First-principles data

Task: estimate the PBEsol on r2SCAN+rVV10 geometries result for a slab of Pca2_1 Hf0.5Zr0.5O2(111) in contact on both sides with the (111) surface of short-circuited platinum electrodes (6 cation planes thick, ordered alloy, fcc Pt strained to fit the film, abrupt single-domain model, polarization counted from cubic fluorite, with 1 O removed for each outermost cation at its top interface, polarized toward the top interface) (remark: not checked against measurements; an electrode reconstructed; the film became polar in the plane at an interface; an electrode reconstructed in the reference capacitor).
Answer: change in electron barrier height at the top interface relative to the stoichiometric interface -1.07 eV

Task: estimate the DFT-r2SCAN result for N on O's site with added H near the interface of amorphous Al2O3 on amorphous InGaZnO4 (0.6 Å into the amorphous InGaZnO4 from interface 2) (remark: one site in one model; the passivant doesn't stay bonded at the defect; not checked against measurements).
Answer: hydrogen binding energy (positive when bound, relative to the free atom) for a charge-conserving reaction at q = +1 3.54 eV

Q: What does r2SCAN ΔSCF on r2SCAN+rVV10 geometries give for an N atom (in Cl5H5HfN3Si2; bonded to 2 H and Hf; accepting an H bond from N) of the adsorbed product of the step Hf-N-H* + Si2Cl6 → Hf-N-Si(SiCl3)Cl2* + HCl (earlier: HfCl4 binds at N-H and loses Cl as HCl, then NH3 replaces the grafted group's Cl with NH2, releasing HCl (three times); SiCl3 = trichlorosilyl) on (0001) surface of β-Si3N4 with NH2 and NH coverages of 6.0 and 6.0 nm⁻² (adsorbate coverage of 0.67 per nm²) (remark: its lab check passed, but had no case like this; the product may have lower forms)?
A: The N 1s core-level binding energy (CLBE, from the surface's pre-adsorption vacuum level, aligned to one measured peak) is 401.26 eV, the ΔBE(N 1s) vs. the substrate peak is 0.84 eV, the initial-state N 1s chemical shift referenced to the substrate signal is 0.19 eV and the final-state term of ΔE_B(N 1s) relative to the substrate peak is 0.65 eV.

Q: What does HSE06 ΔSCF on r2SCAN geometries give for an O atom (neighbours Zn at 1.96 Å (which has 4 O), In at 2.10 Å (6 O), Zn at 2.14 Å (4 O), In at 2.20 Å (5 O)) in a-InGaZnO4 cooled at a rate of 3 × 10¹² K/s (sample 6, generated by quenching, no defect introduced) (remark: not checked against measurements; a learned potential made the glass)?
A: The O 1s chemical shift in binding energy, referenced to the average of all O sites in the defect-free film is -0.59 eV.

Task: estimate the HSE06 + one-dimensional multiphonon theory result for a substitutional C dopant next to a substitutional N dopant in germanium (Ge) (net spin moment: 1 μB for charge 0, 0 μB for charge -1) (remark: other routes probably dominate; such values missed their lab check badly, and real capture can be far faster).
Answer: direct multiphonon electron capture cross-section at 300 K, charge state 0 7.7e-18 cm², direct multiphonon electron capture cross-section at 150 K, charge state 0 4.6e-19 cm², direct multiphonon electron capture cross-section at 450 K, charge state 0 4.4e-17 cm², electron capture coefficient C_n at 300 K by direct multiphonon capture, initial charge state 0 1.9e-10 cm³/s and activation energy of the electron capture cross-section near 300 K, charge state 0 0.11 eV

Q: What does PBEsol on HSE06 geometries give for Hf incorporated on the Y sublattice next to an O vacancy defect in cubic yttrium oxide [Ia-3] (charge 0, spin 1/2, on the Y site with 6 O at a mean 2.28 Å, about C1 symmetry, nucleus: Hf with 5 O at 2.06 to 2.23 Å, part of the defect, 4.1 Å from the atom with the most spin) (remark: hardly checked against measurements for such a metal; the isotropic part lacks core polarization)?
A: The ¹⁷⁷Hf isotropic hyperfine parameter a_iso is 31.4 MHz and the axial part (A∥ − A_iso)/2 of the ¹⁷⁷Hf hyperfine tensor is 1.54 MHz.

Q: What does LAK on r2SCAN geometries give for a Zn atom (with a share of the trapped electrons; neighbours O at 1.99, 2.01 and 2.13 Å; nearest metal Zn at 2.48 Å; 1.72 Å from the defect) at an O vacancy holding one H (charge -1; as H on metal; the missing O was bonded to 4 Zn; nearest metals Zn at 1.6 Å, Zn at 1.7 Å, Zn at 1.7 Å, Zn at 2.2 Å and Zn at 3.5 Å) in a-GaZnO (Ga:Zn = 1:5) (remark: such values missed their lab check; a learned potential made the glass; metals trap two of the electrons, and in HSE06 such forms are almost never as stable as charge +1)?
A: The ⁶⁷Zn C_Q is 18.8 MHz and the electric field gradient asymmetry parameter is 0.71.

Q: What does rev-vdW-DF2 give for the band of the antisymmetric Ir-C stretch of CH bonded to two C and Ir (mixed with the rock of CH2 bonded to two C; the lower in wavenumber of 2 such; one mode per cell) at the reacting site after the step O-H* + Ir(EtCp)(cod) → O-Ir(cod)* + EtCpH (cod = 1,5-cyclooctadiene) on α-cristobalite SiO2(101) surface with 4.9 single silanol groups per nm² (1.6 nm² supercell) (remark: such values missed their lab check in r2SCAN+rVV10; the product may have lower forms)?
A: The harmonic vibrational wavenumber ν̃ is 421 cm^-1.